First-principles data

| Compound | Case | Theory | Remark | Result |
|---|---|---|---|---|
| clean W-terminated WC(0001) surface with an adsorbed Mo_5 cluster | lowest-energy structure found, unreacted with the surface | r2SCAN+rVV10 | this method missed its lab check | binding energy per atom relative to isolated adatoms (positive = bound) 0.44 eV; ΔE for detaching one adatom to infinite separation on the surface 0.30 eV; energy per metal atom referenced to the bulk phase of the metal 0.98 eV; average energy per atom needed to remove all atoms of the cluster from the surface to vacuum as free atoms 5.01 eV; fragmentation energy into adsorbed clusters of 3 and 2 atoms 1.17 eV |
| a 6-atom In cluster on α-cristobalite SiO2(101) with 4.9 F per nm² | lowest form found, unreacted with the surface | r2SCAN+rVV10 | this method missed its lab check | binding energy per atom relative to isolated adatoms (positive = bound) 1.39 eV; ΔE for detaching one adatom to infinite separation on the surface 2.26 eV; average energy per atom needed to remove all atoms of the cluster from the surface to vacuum as free atoms 1.68 eV; fragmentation energy into adsorbed clusters of 4 and 2 atoms 2.75 eV |
| Sn_4/MgO(100) (clean surface) | lowest-energy structure found, unreacted with the surface | rev-vdW-DF2 | the same calculation in r2SCAN+rVV10 missed its lab check; the flat form isn't level | binding energy per atom relative to isolated adatoms (positive = bound) 1.38 eV; ΔE for detaching one adatom to infinite separation on the surface 2.31 eV; fragmentation energy into adsorbed clusters of 2 and 2 atoms 1.73 eV |
| a 4-atom Ni cluster on monolayer h-BN | lowest form found, unreacted with the surface | DFT-PBEsol | the same calculation in r2SCAN+rVV10 missed its lab check | binding energy per atom relative to isolated adatoms (positive = bound) 1.56 eV; ΔE for detaching one adatom to infinite separation on the surface 2.64 eV; energy per metal atom referenced to the bulk phase of the metal 2.37 eV; average energy per atom needed to remove all atoms of the cluster from the surface to vacuum as free atoms 3.09 eV; fragmentation energy into adsorbed clusters of 2 and 2 atoms 3.80 eV |
| W_2/1T-HfS$_{2}$ (monolayer) | lowest-energy structure found, unreacted with the surface | rev-vdW-DF2 | the same calculation in r2SCAN+rVV10 missed its lab check; rests on an intact structure that is metastable against reacting with the surface | binding energy per atom relative to isolated adatoms (positive = bound) -0.33 eV; ΔE for detaching one adatom to infinite separation on the surface -0.66 eV; energy per metal atom referenced to the bulk phase of the metal 3.96 eV; average energy per atom needed to remove all atoms of the cluster from the surface to vacuum as free atoms 4.78 eV |
| 6-atom Rh cluster on θ-TaN(0001) with a full layer of NH in the sites of the next N | lowest-energy structure found, unreacted with the surface | DFT-PBEsol | the same calculation in r2SCAN+rVV10 missed its lab check; rests on an intact structure that is metastable against reacting with the surface; an idealized termination | binding energy per atom relative to isolated adatoms (positive = bound) 1.50 eV; ΔE for detaching one adatom to infinite separation on the surface 2.20 eV; energy per metal atom referenced to the bulk phase of the metal 2.51 eV; average energy per atom needed to remove all atoms of the cluster from the surface to vacuum as free atoms 4.16 eV; fragmentation energy into adsorbed clusters of 4 and 2 atoms 3.98 eV; fragmentation energy into adsorbed clusters of 3 and 3 atoms 4.19 eV |
| a 2-atom Co cluster on Ru(0001), with a quarter layer of O in hcp hollows (2×2) | lowest form found, unreacted with the surface | r2SCAN+rVV10 | this method missed its lab check; rests on an intact structure that is metastable against reacting with the surface; the slab's magnetism may be an artefact | binding energy per atom relative to isolated adatoms (positive = bound) 0.32 eV; ΔE for detaching one adatom to infinite separation on the surface 0.63 eV; average energy per atom needed to remove all atoms of the cluster from the surface to vacuum as free atoms 3.74 eV |
| a 2-atom Al cluster on Si(100)-(2×1), with one H on each dimer atom | lowest form found, including any reaction with the surface | rev-vdW-DF2 | the same calculation in r2SCAN+rVV10 missed its lab check; it reacts with the surface, and a lower structure may well be missing | binding energy per atom relative to isolated adatoms (positive = bound) 0.72 eV; energy per metal atom referenced to the bulk phase of the metal 1.43 eV; average energy per atom needed to remove all atoms of the cluster from the surface to vacuum as free atoms 1.92 eV |